Formula	System	Functional	Remark	Thermodynamic threshold energy at 0 K [eV]
gas-phase dissociative ionization e⁻ + La(OMe)2 → La(OMe)⁺ + OCH3 + 2 e⁻	-	PBE0-D3(BJ)//ωB97X-D3(BJ)	not checked against measurements	9.77
electron-impact cracking of GaO(OH) gas to GaO⁺ + OH + 2e⁻	-	ωB97M-V//ωB97X-D3(BJ)	not checked against measurements; unsure, as CCSD(T) disagrees	13.46
gas-phase ion-pair formation e⁻ + SiMe3(NCO) → SiMe3⁺ + NCO⁻ + e⁻	-	r2SCAN-D4//ωB97X-D3(BJ)	not checked against measurements	8.09
gas-phase ion-pair formation e⁻ + AlH2(OSiMe3) → AlH(OSiMe3)⁺ (rearranged) + H⁻ + e⁻	-	ωB97M-V//ωB97X-D3(BJ)	not checked against measurements	9.20
dissociative electron capture by In(CF<sub>3</sub>) in the gas phase to form In⁻ and CF<sub>3</sub>	-	B2GP-PLYP-D3(BJ)//ωB97X-D3(BJ)	not checked against measurements; an atom's spin-orbit lowering may be too small	2.20
the gas-phase dissociative electron attachment e⁻ + MeNHNH2 → NH2NHCH2 + H⁻	parent molecule: methylhydrazine	ωB97M-V//ωB97X-D3(BJ)	not checked against measurements	3.13
reaction PtOBr(g) + e⁻ → PtBr⁺(g) + O(g) + 2e⁻	-	r2SCAN-D4//ωB97X-D3(BJ)	not checked against measurements; a ground state's spin is unsure	13.79
gas-phase dissociative ionization e⁻ + AsH2Et → AsH2 + C2H5⁺ + 2 e⁻	-	ωB97M-V//ωB97X-D3(BJ)	not checked against measurements	10.54